DFT results

Q: What does ωB97M-V/SMD//B3LYP-D4 give for the first transition state encountered when aqueous F⁻ breaks the Si-O bond of Si(OH)F2-OSiH3 (a cluster representing SiO2) (4 further explicit waters, etchant at 1 mol/L, associative path; at this point: Si-F forms) (remark: the vibrations don't confirm a saddle)?
A: The Wiberg bond index (WBI) for the Si-O bond to the departing group is 0.74, the central Si atomic charge (IAO) is 2.02 e, the leaving-oxygen IAO charge is -1.02 e and the Wiberg bond order of the Si–F bond being formed is 0.14.

Q: What does ωB97M-V/SMD//B3LYP-D4 give for the first transition state in the aqueous cleavage of the Si-O bond of Si(CH2OH)(OH)2-OSiH3 (a cluster model of a low-k film or a silane's monolayer) by HF (3 further explicit waters, etchant at 1 mol/L, associative path; at this point: Si-F forms)?
A: The Wiberg bond index (WBI) for the Si-O bond to the departing group is 0.63, the central Si atomic charge (IAO) is 1.79 e, the leaving-oxygen IAO charge is -1.03 e and the Wiberg bond order of the Si–F bond being formed is 0.23.

Q: What does ωB97M-V/SMD//B3LYP-D4 give for the first intermediate in the aqueous cleavage of the Si-O bond of Si(NH2)2(OH)-OSiH3 (a cluster model of silicon oxynitride) by HF2⁻ with NH4⁺ (3 further explicit waters, etchant at 1 mol/L, its parts already together, associative path; at this point: adduct)?
A: The Wiberg bond index (WBI) for the Si-O bond to the departing group is 0.66, the central Si atomic charge (IAO) is 1.85 e, the leaving-oxygen IAO charge is -1.03 e and the new-bond Si–F Wiberg index is 0.49.

Task: estimate the ωB97M-V/SMD//B3LYP-D4 result for the third transition state in the aqueous cleavage of the Si-O bond of SiF3-OZr(OH)3 (a cluster model of a silicate of Zr) by water (helped by H3PO4) (3 further explicit waters, etchant at 1 mol/L, associative path; at this point: Si-O breaks).
Answer: Wiberg bond index (WBI) for the Si-O bond to the departing group 0.10, central Si atomic charge (IAO) 2.09 e and leaving-oxygen IAO charge -0.80 e